Calculated properties

According to DFT-HSE06, positive charge carriers (holes) in Er2O2Se (space group P-3m1, #164) has a Seebeck coefficient S at T = 300 K and doping concentration 1e+18 cm⁻³ of 572 μV K⁻¹, a Seebeck coefficient S at T = 300 K and doping concentration 1e+19 cm⁻³ of 375 μV K⁻¹, a Seebeck coefficient S at T = 300 K and doping concentration 1e+20 cm⁻³ of 186 μV K⁻¹ and a Seebeck coefficient S at T = 300 K and doping concentration 1e+21 cm⁻³ of 44 μV K⁻¹.